Compound  Symmetry  System  Functional  Defect formation enthalpy ΔH_f [eV]
ordered Ga0.25Al0.75As  P2/m  neutral aluminum-on-arsenic antisite (Al(As)) (next to 5 Al and 1 Ga), vs. pure elements, 32 atoms/cell  PET-MAD-S 1.6 (machine-learned potential)  1.56
WMoCuAl5  P4/mmm  neutral molybdenum-on-aluminum antisite (Mo(Al)) (next to 8 Al and 4 W), vs. pure elements, 32 atoms/cell  PBE  1.29